r²SCAN run on SnSi5C6 (Pmm2) finished: mh* (harmonic average over directions) = 0.588 m₀